Simulation summary

With PET-OMat-S (machine-learned potential), we obtain for CrCuGa2Rh4 in P4/mmm (under an applied pressure of 5 GPa) a cell volume per atom of 13.3 A^3/atom.
Calculations on MgMo2O4 in Fd-3m (under an applied pressure of 3 GPa) with MS-PBEl yield a cell volume per atom of 11.1 A^3/atom.
With r²SCAN+D3(BJ)-ATM, we obtain for Ba2AlIn3Se4Te4 in Pm a cell volume per atom of 34.4 A^3/atom.
Calculations on BeS4Te2Zn5 in Cm with PET-MAD-S 1.6 (machine-learned potential) yield a cell volume per atom of 21.5 A^3/atom.
Calculations on BaCuSn3 in I4mm ((100)-plane biaxial strain: +1%) with HSE06 yield a cell volume per atom of 27.0 A^3/atom.
With LDA, we obtain for InMgRh2 in Fm-3m a cell volume per atom of 15.0 A^3/atom.
Calculations on SnGeSe4 in C2/m (+1.5% biaxial strain in the (100) plane) with BEEF-vdW yield a cell volume per atom of 28.1 A^3/atom.
With SevenNet-0+D3(BJ) (machine-learned potential), we obtain for Be2Se4TeZn3 in R3m a cell volume per atom of 21.4 A^3/atom.